Calculated properties

| formula | space group | theory | remark | result |
|---|---|---|---|---|
| CrMn3P6Te2O24 | P1 | r2SCAN+U | - | elastic constant C24 2.2 GPa; elastic constant C25 -2.3 GPa; elastic constant C26 -5.0 GPa; elastic constant C34 5.5 GPa; elastic constant C35 -10.1 GPa; elastic constant C36 -3.3 GPa |
| HfTi2Se4 | C2/m | r²SCAN | - | elastic constant C46 10.3 GPa |
| SrAgCuSe2 | C2/m | r²SCAN | elastically unstable | elastic constant C11 58.1 GPa; elastic constant C12 18.8 GPa; elastic constant C13 34.8 GPa; elastic constant C22 116 GPa; elastic constant C23 51.8 GPa; elastic constant C33 75.0 GPa |
| Sr2As2O7 | C2/m | r²SCAN | - | elastic constant C11 145 GPa; elastic constant C12 44.6 GPa; elastic constant C13 54.9 GPa; elastic constant C22 103 GPa; elastic constant C23 67.5 GPa; elastic constant C33 94.1 GPa |
| EuBaNaSi3O9 | P212121 | r²SCAN | - | elastic constant C44 33.6 GPa; elastic constant C55 31.8 GPa; elastic constant C66 44.3 GPa |
| SbF5 | C2/c | r2SCAN+rVV10 | - | elastic constant C11 41.3 GPa; elastic constant C12 7.6 GPa; elastic constant C13 18.2 GPa; elastic constant C22 31.5 GPa; elastic constant C23 0.9 GPa; elastic constant C33 100 GPa |
| C15H22O3 | P1 | r2SCAN+rVV10 | - | elastic constant C44 4.6 GPa; elastic constant C55 6.9 GPa; elastic constant C66 9.6 GPa; elastic constant C14 0.1 GPa; elastic constant C15 -2.8 GPa; elastic constant C16 0.3 GPa |
| Sc5As4Se | I4/m | r²SCAN | - | elastic constant C11 193 GPa; elastic constant C12 46.2 GPa; elastic constant C13 34.0 GPa; elastic constant C33 210 GPa; elastic constant C44 51.1 GPa; elastic constant C66 63.6 GPa |
| C6H8Be2F6N4 | C2/c | r2SCAN+rVV10 | - | elastic constant C44 11.9 GPa; elastic constant C55 10.2 GPa; elastic constant C66 24.4 GPa; elastic constant C15 -3.6 GPa; elastic constant C25 -1.9 GPa; elastic constant C35 3.6 GPa |
| GaRu5Y6 | Immm | r²SCAN | - | elastic constant C11 177 GPa; elastic constant C12 69.4 GPa; elastic constant C13 83.2 GPa; elastic constant C22 187 GPa; elastic constant C23 71.9 GPa; elastic constant C33 178 GPa |
| NaSn(HPO4)F | Pnma | r2SCAN+rVV10 | elastically unstable | elastic constant C11 65.2 GPa; elastic constant C12 17.5 GPa; elastic constant C13 20.8 GPa; elastic constant C22 112 GPa; elastic constant C23 17.0 GPa; elastic constant C33 67.2 GPa |
| CoSc2 | I4/mmm | r²SCAN | - | elastic constant C11 163 GPa; elastic constant C12 31.1 GPa; elastic constant C13 45.3 GPa; elastic constant C33 117 GPa; elastic constant C44 48.2 GPa; elastic constant C66 43.2 GPa |
| Mn3CaN3 | P21/m | r²SCAN | - | elastic constant C46 -6.0 GPa |
| Al13V | C2/m | r²SCAN | - | elastic constant C46 12.7 GPa |
| PtBa | Cmcm | r²SCAN | - | elastic constant C11 66.2 GPa; elastic constant C12 34.2 GPa; elastic constant C13 34.9 GPa; elastic constant C22 66.3 GPa; elastic constant C23 40.3 GPa; elastic constant C33 68.4 GPa |
| Ti4FeN2 | Cmcm | r²SCAN | - | elastic constant C11 454 GPa; elastic constant C12 135 GPa; elastic constant C13 108 GPa; elastic constant C22 402 GPa; elastic constant C23 142 GPa; elastic constant C33 397 GPa |
| Au3Sb2Te2 | P-1 | r2SCAN+rVV10 | - | elastic constant C24 -25.9 GPa; elastic constant C25 -11.9 GPa; elastic constant C26 1.8 GPa; elastic constant C34 -21.1 GPa; elastic constant C35 -8.5 GPa; elastic constant C36 -4.8 GPa |
| AlAuTe2 | P42/m | r2SCAN+rVV10 | - | elastic constant C11 20.5 GPa; elastic constant C12 14.4 GPa; elastic constant C13 6.2 GPa; elastic constant C33 38.8 GPa; elastic constant C44 4.3 GPa; elastic constant C66 14.6 GPa |
| Ga2MgTe3Se | P1 | r2SCAN+rVV10 | - | elastic constant C24 2.7 GPa; elastic constant C25 0.5 GPa; elastic constant C26 1.6 GPa; elastic constant C34 2.5 GPa; elastic constant C35 -2.8 GPa; elastic constant C36 -0.1 GPa |
| CdHgTe2 | Pmn21 | r2SCAN+rVV10 | - | elastic constant C44 10.8 GPa; elastic constant C55 10.9 GPa; elastic constant C66 11.6 GPa |
| ScFeSr2O5 | Cmc21 | r2SCAN+U | - | elastic constant C11 249 GPa; elastic constant C12 85.3 GPa; elastic constant C13 62.6 GPa; elastic constant C22 177 GPa; elastic constant C23 68.6 GPa; elastic constant C33 155 GPa |
| ScKO2 | R-3m | r²SCAN | - | elastic constant C11 237 GPa; elastic constant C12 66.1 GPa; elastic constant C13 42.4 GPa; elastic constant C33 211 GPa; elastic constant C44 49.9 GPa; elastic constant C14 8.8 GPa |
| Zn2Cu4Ni3 | C2/m | r²SCAN | - | elastic constant C11 258 GPa; elastic constant C12 149 GPa; elastic constant C13 110 GPa; elastic constant C22 216 GPa; elastic constant C23 152 GPa; elastic constant C33 253 GPa |
| NiTa2Se7 | C2/m | r2SCAN+rVV10 | - | elastic constant C46 -8.3 GPa |
| HfZnCa2S5 | Cmc21 | r²SCAN | - | elastic constant C44 23.9 GPa; elastic constant C55 32.5 GPa; elastic constant C66 32.4 GPa |
| BiGa5Ba5 | P-6m2 | r²SCAN | - | elastic constant C11 63.2 GPa; elastic constant C12 18.8 GPa; elastic constant C13 13.3 GPa; elastic constant C33 68.0 GPa; elastic constant C44 18.9 GPa |
| ScAu5 | C2/m | r²SCAN | - | elastic constant C44 30.0 GPa; elastic constant C55 20.6 GPa; elastic constant C66 57.5 GPa; elastic constant C15 -1.0 GPa; elastic constant C25 -9.5 GPa; elastic constant C35 3.4 GPa |
| V6O13 | C2/m | r2SCAN+U | - | elastic constant C11 307 GPa; elastic constant C12 144 GPa; elastic constant C13 95.4 GPa; elastic constant C22 355 GPa; elastic constant C23 100 GPa; elastic constant C33 275 GPa |
| V3O5 | P2/c | r2SCAN+U | - | elastic constant C11 359 GPa; elastic constant C12 142 GPa; elastic constant C13 151 GPa; elastic constant C22 356 GPa; elastic constant C23 132 GPa; elastic constant C33 331 GPa |
| AuCuRhMg3Y3 | P-6 | r²SCAN | - | elastic constant C11 98.3 GPa; elastic constant C12 50.9 GPa; elastic constant C13 66.2 GPa; elastic constant C33 94.4 GPa; elastic constant C44 32.7 GPa |
| MgBa2C6O6N6 | R-3 | r²SCAN | - | elastic constant C15 1.8 GPa |
| Sc2CuAg | Fm-3m | r²SCAN | - | elastic constant C11 130 GPa; elastic constant C12 73.7 GPa; elastic constant C44 47.1 GPa |